- the second transition state in the aqueous cleavage of the Ga-O bond of Ga(OH)F(H2O)-OGa(OH)2(H2O) (a cluster model of Ga2O3) by H2O2 (keeping its O-O bond), 3 further explicit waters, etchant at 1 mol/L, a path on which the metal first binds the new group; at this point: Ga-O breaks: B3LYP-D4/C-PCM interatomic distance r(Ga-O) for the bond to the departing group 2.856 Å, magnitude of the imaginary vibrational frequency 81 cm-1
- first TS on the Ga–O cleavage pathway for attack of HF together with H3O⁺ on the Ga2O3 model cluster Ga(OH)2(H2O)-OGa(OH)2(H2O) in water, 3 further explicit waters, etchant at 1 mol/L, its parts already together, a path on which the metal first binds the new group; at this point: Ga-F forms: B3LYP-D4/C-PCM interatomic distance r(Ga-O) for the bond to the departing group 1.900 Å, magnitude of the imaginary vibrational frequency 68 cm-1, forming Ga–F bond distance 2.839 Å, angle of the bond being formed to the leaving-group bond 67 degrees
- transition state in the aqueous cleavage of the Ga-O bond of Ga(OH)2(H2O)-OZn(OH)(H2O)2 (a cluster model of an oxide of In, Ga, Zn or Sn, such as IGZO or ITO) by acid hydrolysis with H3O⁺, 3 further explicit waters, etchant at 1 mol/L, hydrolysis; at this point: Ga-O breaks: B3LYP-D4/C-PCM interatomic distance r(Ga-O) for the bond to the departing group 2.983 Å, magnitude of the imaginary vibrational frequency 97 cm-1
- intermediate that forms as HF cleaves the Ga–O bond of an aqueous GaF2(H2O)-OGa(OH)2(H2O) cluster representing Ga2O3, 3 further explicit waters, etchant at 1 mol/L, a path on which the metal first binds the new group; at this point: with the bond whole and a new group other than water on the metal: B3LYP-D4/C-PCM interatomic distance r(Ga-O) for the bond to the departing group 1.936 Å
- the intermediate in the aqueous cleavage of the Ga-O bond of Ga(OH)2(H2O)-OSn(OH)3 (a cluster model of an oxide of In, Ga, Zn or Sn, such as IGZO or ITO) by HF with H3O⁺, 3 further explicit waters, etchant at 1 mol/L, its parts already together, a path on which the metal first binds the new group; at this point: with the bond whole and a new group other than water on the metal: B3LYP-D4/C-PCM interatomic distance r(Ga-O) for the bond to the departing group 1.924 Å, interatomic distance between Ga and F in the new bond 1.813 Å, angle θ between the newly formed bond and the bond to the leaving group (LG) 133 degrees
- gaseous Ga(acac), name: (acetylacetonato)gallium: ωB97X-D3(BJ) r(Ga-O) (center to ligand) 2.028 Å, oxygen–gallium–oxygen angle 86 degrees
- gaseous Ga(dmae)⁺, doublet, cation of: (2-dimethylaminoethoxo)gallium: ωB97X-D3(BJ) Ga-O internuclear distance 1.785 Å, Ga-N internuclear distance 2.074 Å, N-Ga-O bond angle 91 degrees
- gaseous Ga(O)Me⁻, doublet, anion of: methyloxogallium: ωB97X-D3(BJ) Ga-O internuclear distance 1.715 Å, Ga-C internuclear distance 2.052 Å, C-Ga-O bond angle 126 degrees